Calculated properties

InGaZnO₄ quenched into the amorphous state at 3 K ps⁻¹, O atom (bonded to 1 In, 1 Ga and 2 Zn; 2.88 Å from the defect) at an O vacancy holding one H (charge +1; as H on metal; the missing O was bonded to 1 Ga and 2 Zn; nearest metals Ga at 1.5 Å, Zn at 2.0 Å, Zn at 2.6 Å, Ga at 2.9 Å and Ga at 2.9 Å)
functional: HSE06 on r2SCAN geometries
remark: such values missed their lab check; a learned potential made the glass; includes a lasting rearrangement of the glass
¹⁷O quadrupole coupling constant (C_Q): -1.59 MHz